Calculated properties

Task: estimate the r2SCAN result for Ba2BiCs2I3 (space group R-3m, no. 166).
Answer: magnetic moment per atom 0.00 Bohr magnetons per atom

Task: estimate the PBEsol result for As5KTi4 (space group R-3m, no. 166).
Answer: magnetic moment per atom 0.00 Bohr magnetons per atom

Q: What does r2SCANh give for Rb2NbSCl5 (space group P4mm)?
A: The magnetic moment per atom is 0.00 Bohr magnetons per atom.

Q: What does r2SCAN+D4 give for (S4Br2)(BBr3)2 (space group C2)?
A: The magnetic moment per atom is 0.00 Bohr magnetons per atom.

Q: What does r2SCAN give for Ba8Ni (space group I-4m2, no. 119)?
A: The magnetic moment per atom is 0.05 Bohr magnetons per atom.

Task: estimate the r2SCAN result for CuEu (space group Pnma, no. 62).
Answer: magnetic moment per atom 3.68 Bohr magnetons per atom

Task: estimate the PBE result for K3O10V5 (space group P1, no. 1).
Answer: magnetic moment per atom 0.11 Bohr magnetons per atom

Task: estimate the PBE result for UAg2Ge2 (space group I4/mmm).
Answer: magnetic moment per atom 0.00 Bohr magnetons per atom

Q: What does HSEsol give for Tl2HgSnTe4 (space group I-42m)?
A: The magnetic moment per atom is 0.00 Bohr magnetons per atom.

Task: estimate the r2SCAN+rVV10 result for AgSrLuTe3 (space group Cmcm).
Answer: magnetic moment per atom 0.00 Bohr magnetons per atom

Task: estimate the r2SCAN result for Fe3Na5O8 (space group P43212, no. 96).
Answer: magnetic moment per atom 0.00 Bohr magnetons per atom

Task: estimate the r2SCAN+U result for CuIn2O6Ti (space group Pmmn, no. 59).
Answer: magnetic moment per atom 0.00 Bohr magnetons per atom

Q: What does r2SCAN give for Be4MoNb (space group P63mc, no. 186)?
A: The magnetic moment per atom is 0.00 Bohr magnetons per atom.

Task: estimate the r2SCAN result for Cl2CrKO2 (space group P-1, no. 2).
Answer: magnetic moment per atom 0.17 Bohr magnetons per atom

Task: estimate the r2SCAN result for Lu6Co6Ni16Al (space group R-3m).
Answer: magnetic moment per atom 0.45 Bohr magnetons per atom

Task: estimate the r2SCAN result for Cl5O6Si2Y3 (space group C2/m, no. 12).
Answer: magnetic moment per atom 0.00 Bohr magnetons per atom

Task: estimate the r2SCAN+D3 result for (H3O)2Ca(SO4)2 (space group P-1).
Answer: magnetic moment per atom 0.00 Bohr magnetons per atom

Task: estimate the r2SCAN+rVV10 result for orthorhombic LaYO3 (space group Pnma).
Answer: magnetic moment per atom 0.00 Bohr magnetons per atom

Task: estimate the r2SCAN result for Co2MgSi3Zr2 (space group Cmcm, no. 63).
Answer: magnetic moment per atom 0.00 Bohr magnetons per atom

Q: What does r2SCAN give for LiBaMn2As3 (space group Pmm2)?
A: The magnetic moment per atom is 1.14 Bohr magnetons per atom.

Task: estimate the r2SCAN result for AgBiF4 (space group I41/amd, no. 141).
Answer: magnetic moment per atom 0.00 Bohr magnetons per atom

Q: What does r2SCAN+rVV10 give for I3La2 (space group P-3m1, no. 164) (remark: the magnetic order is undecided)?
A: The magnetic moment per atom is 0.00 Bohr magnetons per atom.

Task: estimate the r2SCAN+rVV10 result for Br3GaLa3 (space group Pm-3m, no. 221).
Answer: magnetic moment per atom 0.00 Bohr magnetons per atom

Task: estimate the r2SCAN result for H2Ta (space group Fm-3m, no. 225).
Answer: magnetic moment per atom 0.00 Bohr magnetons per atom